Calculated properties

Task: estimate the r²SCAN result for As2ScZr in I4_1/amd.
Answer: interband ε2 at 3 eV 13 and interband ε2 at 5 eV 10

Q: What does r²SCAN give for Hf3P2Sb2Ti in P3m1?
A: The interband ε2 at 0.5 eV is 57, the interband ε2 at 0.75 eV is 43, the interband ε2 at 1 eV is 34, the interband ε2 at 1.25 eV is 27, the interband ε2 at 1.5 eV is 22 and the interband ε2 at 2 eV is 15.

Q: What does r²SCAN+rVV10 give for In2GaBi in P4/mmm?
A: The interband ε2 at 0.5 eV is 84, the interband ε2 at 0.75 eV is 88, the interband ε2 at 1 eV is 76, the interband ε2 at 1.25 eV is 65, the interband ε2 at 1.5 eV is 50 and the interband ε2 at 2 eV is 24.

Q: What does r²SCAN give for Ga2InMg8 in P-1?
A: The interband ε2 at 0.5 eV is 169, the interband ε2 at 0.75 eV is 98, the interband ε2 at 1 eV is 64, the interband ε2 at 1.25 eV is 52, the interband ε2 at 1.5 eV is 39 and the interband ε2 at 2 eV is 18.

Task: estimate the r²SCAN result for AsPV in C2/m.
Answer: interband ε2 at 3 eV 23 and interband ε2 at 5 eV 19

Task: estimate the r²SCAN result for Ba2F8La in Immm.
Answer: interband ε2 at 0.5 eV 2.1, interband ε2 at 0.75 eV 1.9, interband ε2 at 1 eV 2.0, interband ε2 at 1.25 eV 1.8, interband ε2 at 1.5 eV 1.2 and interband ε2 at 2 eV 0.31

Q: What does r²SCAN give for Bi2O6Pb in P4_2/mnm?
A: The interband ε2 at 0.5 eV is 35, the interband ε2 at 0.75 eV is 5.3, the interband ε2 at 1 eV is 1.8, the interband ε2 at 1.25 eV is 2.3, the interband ε2 at 1.5 eV is 3.4 and the interband ε2 at 2 eV is 2.3.

Task: estimate the r²SCAN result for HfIr6Sc in P4/mmm.
Answer: interband ε2 at 0.5 eV 58, interband ε2 at 0.75 eV 45, interband ε2 at 1 eV 50, interband ε2 at 1.25 eV 46, interband ε2 at 1.5 eV 25 and interband ε2 at 2 eV 26

Task: estimate the r²SCAN result for AlTi2Zn2 in Cmmm.
Answer: interband ε2 at 0.5 eV 55, interband ε2 at 0.75 eV 41, interband ε2 at 1 eV 35, interband ε2 at 1.25 eV 31, interband ε2 at 1.5 eV 26 and interband ε2 at 2 eV 19

Q: What does r²SCAN give for Ca4Cu3Si in Pmm2?
A: The interband ε2 at 0.5 eV is 56, the interband ε2 at 0.75 eV is 34, the interband ε2 at 1 eV is 22, the interband ε2 at 1.25 eV is 17, the interband ε2 at 1.5 eV is 17 and the interband ε2 at 2 eV is 9.4.

Task: estimate the r²SCAN result for AsPtS2Y4 in P2/m.
Answer: interband ε2 at 3 eV 7.7 and interband ε2 at 5 eV 8.0

Q: What does r²SCAN give for Al12Ta in Im-3?
A: The interband ε2 at 0.5 eV is 123, the interband ε2 at 0.75 eV is 99, the interband ε2 at 1 eV is 77, the interband ε2 at 1.25 eV is 70, the interband ε2 at 1.5 eV is 56 and the interband ε2 at 2 eV is 40.